{"compound": "RbLiO", "space_group": "Pnma", "system": "(102) slab, terminated by Li over Rb, from the bulk band edges", "method": "HSE06", "CBM depth below vacuum [eV]": -0.3}
{"compound": "Au2Sb3Xe2F19", "space_group": "P-1", "system": "(01-1) surface, ending in half a plane of F over F, half a plane of F and Sb, from the bulk band edges", "method": "HSE06", "CBM depth below vacuum [eV]": 7.7}
{"compound": "C₈H₄₀N₄O₁₆P₄", "space_group": "P2₁/c", "system": "(011) slab, terminated by H (out of 4 H) over CH₂ (out of CH₃O₂), H (out of HN), half a plane of H, H, C, N (out of HN), HO₂ (out of CH₃O₂), 2 H, H, 3 H (out of 4 H) and CO, from the bulk band edges", "method": "r2SCAN+rVV10", "CBM depth below vacuum [eV]": -0.4}
{"compound": "In2TiO5", "space_group": "Pnma", "system": "(001) surface, ending in O over O and Ti, from the bulk band edges", "method": "r²SCAN", "CBM depth below vacuum [eV]": 5.1}
{"compound": "Ru₂CrGe", "space_group": "Fm3̄m", "system": "(111) slab, terminated by Ru over Cr, from the bulk band edges", "method": "r²SCAN", "CBM depth below vacuum [eV]": 3.9}
{"compound": "CaCo₂F₆", "space_group": "P3̄1m", "system": "(112̄0) slab, terminated by 2 F over F, from the bulk band edges", "method": "HSE06", "CBM depth below vacuum [eV]": 2.5}
{"compound": "mawbyite (PbFe₂(AsO₄)₂(OH)₂)", "system": "(201) slab, terminated by O over 2 O, from the bulk band edges", "method": "r2SCAN+U", "CBM depth below vacuum [eV]": 5.2}
{"compound": "Ba₂Bi₂O₂S₃", "space_group": "C2/m", "system": "(010) slab, terminated by Ba₂Bi₂O₂S₃ over Ba₂Bi₂O₂S₃, from the bulk band edges", "method": "r2SCAN+rVV10", "CBM depth below vacuum [eV]": 2.5}
{"compound": "C₁₀H₁₂MnN₂O₆", "space_group": "C2/c", "system": "(100) slab, terminated by half a plane of H over H, from the bulk band edges", "method": "r2SCAN+rVV10", "CBM depth below vacuum [eV]": 1.0}
{"compound": "Cu₂InBSe₄", "space_group": "I4̄", "system": "(110) slab, terminated by Se over CuIn, from the bulk band edges", "method": "HSE06", "CBM depth below vacuum [eV]": 3.9}
{"compound": "KBrO₄", "space_group": "Pnma", "system": "(100) slab, terminated by O (out of 3 O) over Br, 2 O (out of 3 O), K, O, O, K and 3 O, from the bulk band edges", "method": "HSE06", "CBM depth below vacuum [eV]": 4.3}
{"compound": "RbMg(CO₃)F", "space_group": "P6̄2m", "system": "(112̄0) slab, terminated by MgF over Mg₂OF₂, from the bulk band edges", "method": "HSE06", "CBM depth below vacuum [eV]": 0.2}
{"compound": "ordered In₀.₂₅Al₀.₇₅As", "space_group": "P4̄3m", "system": "(110) slab, terminated by InAlAs₂ over As, from the bulk band edges", "method": "r²SCAN", "CBM depth below vacuum [eV]": 3.6}
{"compound": "Ag₃FeV₂O₈", "space_group": "C2/c", "system": "(100) slab, terminated by AgO (out of AgVO₂) over VO (out of AgVO₂) and O, from the bulk band edges", "method": "r2SCAN+U", "CBM depth below vacuum [eV]": 4.6}
{"compound": "C₅H₁₀N₇NaO₂", "space_group": "P1̄", "system": "(101) slab, terminated by H₂O over N, from the bulk band edges", "method": "HSE06", "CBM depth below vacuum [eV]": 1.3}
{"compound": "CsNbB₂O₆", "space_group": "Pmn2₁", "system": "(010) slab, terminated by O over Cs and Nb, from the bulk band edges", "method": "HSE06", "CBM depth below vacuum [eV]": 2.0}
{"compound": "Ti₂VO₅", "space_group": "C2/c", "system": "(100) slab, terminated by O over Ti, from the bulk band edges", "method": "HSE06", "CBM depth below vacuum [eV]": 3.7}
{"compound": "ordered Cd₀.₅Zn₀.₅SiAs₂", "space_group": "I4̄", "system": "(110) slab, terminated by As over ZnSi, from the bulk band edges", "method": "r²SCAN", "CBM depth below vacuum [eV]": 4.0}
{"compound": "CsSrF3", "space_group": "Pm-3m", "system": "(110) surface, ending in half a plane of F over CsSrF, from the bulk band edges", "method": "HSE06", "CBM depth below vacuum [eV]": 0.6}
{"compound": "IrAsS₄", "space_group": "C2/m", "system": "(100) slab, terminated by S over S and IrAs, from the bulk band edges", "method": "HSE06", "CBM depth below vacuum [eV]": 5.5}
{"compound": "SrZrO3", "space_group": "Pnma", "system": "(001) surface, ending in 2 O over O, from the bulk band edges", "method": "HSE06", "CBM depth below vacuum [eV]": 1.7}
{"compound": "SnGe₂O₆", "space_group": "C2/c", "system": "(100) slab, terminated by O over O and Ge, from the bulk band edges", "method": "r²SCAN", "CBM depth below vacuum [eV]": 5.0}
{"compound": "In3AlAs4", "space_group": "P-43m", "system": "(110) surface, ending in As over 2 In, from the bulk band edges", "method": "r2SCAN+rVV10", "CBM depth below vacuum [eV]": 4.5}
{"compound": "C₁₂H₁₂F₄O₈Zn", "space_group": "P1̄", "system": "(011̄) slab, terminated by half a plane of H over H, from the bulk band edges", "method": "r2SCAN+rVV10", "CBM depth below vacuum [eV]": 2.6}